Formula; Space group; System; Theory; Remark; Result
GaGeO3; P-31m; Zn on Ga's site; r²SCAN, against HSE06's band edges; -; "EA − EV 1.09 eV; deepest defect level measured from the nearest band edge 1.09 eV; defect emission peak energy 2.26 eV; classical capture barrier 2.19 eV"
Ga3PtNd; I-4m2, tetragonal; -; r²SCAN+rVV10; 4f moments left out; magnetization M 0.00 Bohr magnetons per atom
Al3Fe4Ge; P4/mmm, tetragonal; -; r²SCAN; -; E_form -0.08 eV/atom
V2CuO6; P-1, triclinic; (101)-oriented surface; r²SCAN+U; -; anion-site hydrogen adsorption energy ΔE_ads -0.71 eV
Zr3Fe4Si4; Immm; (013) surface; r²SCAN+rVV10; -; surface energy 2.39 J/m2
AgPN2; I-42d, tetragonal; -; HSE; -; theoretical Eg (direct) 4.20 eV
Pd5Mn; Cmmm, orthorhombic; -; r²SCAN; the magnetic order is undecided; magnetization M 0.92 Bohr magnetons per atom
HfSe3; P2_1/m, monoclinic; -; the RPA on parting layers (on PBEsol's orbitals, with r²SCAN+D4's spacing and relaxation); -; RPA interlayer binding energy 17.3 meV/Å^2